Calculated properties

Calculations on the reaction Ru(tmm)(CO)3 → Ru(tmm)(CO)2* + CO* (Ru(tmm)(CO)3 = tricarbonyl(trimethylenemethane)ruthenium) at a full inhibitor layer of aniline (bound by aniline → C6H6N* + ½ H2; 3.7 per nm²) on bare Cu(110) surface (1.08 nm² cell, gas at 10 Pa) with transition-state theory on r2SCAN+rVV10 (remark: not checked against measurements; from a constrained structure, not a true saddle; with estimated vibrations) yield a Arrhenius activation energy of the reaction from the adsorbed state (250 °C) of 1.16 eV, a log10 of the prefactor of the reaction from the adsorbed state in s⁻¹ (250 °C) of 12.5, a log10 of the rate constant of the reaction from the adsorbed state in s⁻¹ (250 °C) of 1.3, a log10 of the reverse rate constant in s⁻¹ (250 °C) of 6.3 and a log10 of the forward rate per site in s⁻¹, ignoring the reverse reaction (250 °C) of -6.9.

With transition-state theory on ωB97M-V//r2SCAN+rVV10, we obtain for the reaction O-H* + ZrCl4 → O-ZrCl3* + HCl at a full inhibitor layer of (dimethylamino)trimethylsilane (bound by SiMe3(NMe2) + H* → SiC3H9* + C2H7N; 2.5 per nm²) on OH-terminated amorphous HfO2 (6.7 OH nm⁻²) (1.19 nm² cell, gas at 10 Pa) (remark: not checked against measurements; one patch of a glass that a learned potential made; with estimated vibrations) a Arrhenius activation energy of the reaction from the adsorbed state (250 °C) of 1.01 eV, a log10 of the rate constant of the reaction from the adsorbed state in s⁻¹ (250 °C) of 3.4, a log10 of the reverse rate constant in s⁻¹ (250 °C) of 9.8 and a log10 of the reaction probability per collision (250 °C) of -0.9.

With transition-state theory on r2SCAN+rVV10, we obtain for the reaction [CH3O3S]* + Ru(tmm)(CO)3 → [CH3O3S]Ru(tmm)(CO)2* + CO (Ru(tmm)(CO)3 = tricarbonyl(trimethylenemethane)ruthenium) at a full inhibitor layer of methanesulfonic acid (bound by MeSO3H → CH3SO3* + ½ H2; 5.6 per nm²) on bare (100) face of TiN (1.78 nm² cell, gas at 10 Pa) (remark: not checked against measurements; its electronic state is in doubt; with estimated vibrations) a Arrhenius activation energy of the reaction from the adsorbed state (250 °C) of 1.80 eV, a log10 of the prefactor of the reaction from the adsorbed state in s⁻¹ (250 °C) of 11.3 and a log10 of the rate constant of the reaction from the adsorbed state in s⁻¹ (250 °C) of -6.1.

Calculations on the reaction Hf(NMe2)4 → C8H23HfN4* + H* (by C-H scission, on the surface's metal atoms; Hf(NMe2)4 = tetrakis(dimethylamido)hafnium) at a full inhibitor layer of aniline (bound by aniline → C6H6N* + ½ H2; 4.0 per nm²), less one molecule per cell, on Ru(0001) with O adatoms occupying 25% of the hcp hollow sites in a (2×2) array (1.76 nm² cell, gas at 10 Pa) with transition-state theory on optB88-vdW//r2SCAN+rVV10 (remark: not checked against measurements; with estimated vibrations) yield a Arrhenius activation energy of the reaction from the adsorbed state (250 °C) of 0.95 eV, a log10 of the rate constant of the reaction from the adsorbed state in s⁻¹ (250 °C) of 0.6, a log10 of the reverse rate constant in s⁻¹ (250 °C) of 12.9 and a log10 of the reaction probability per collision (250 °C) of -7.1.